Simulation summary

K2MnCl6 in Fm-3m by r²SCAN+U => mean onsite force constant of the potassium atoms 15 N/m, mean onsite force constant of the manganese atoms 261 N/m, mean onsite force constant of the chlorine atoms 71 N/m
SiO2 in P6322, p-type carriers by r²SCAN + spin-orbit coupling => Seebeck coefficient at 600 K and a carrier concentration of 1e+18 cm⁻³ 798 μV K⁻¹, Seebeck coefficient at 600 K and a carrier concentration of 1e+19 cm⁻³ 599 μV K⁻¹, Seebeck coefficient at 600 K and a carrier concentration of 1e+20 cm⁻³ 402 μV K⁻¹, Seebeck coefficient at 600 K and a carrier concentration of 1e+21 cm⁻³ 209 μV K⁻¹